compound & symmetry & method & lowest optical phonon at the zone centre (negative if imaginary) [cm⁻¹] \\
\hline
NbW & Cmmm, No. 65 & DFT (PBEsol) & 168.4 \\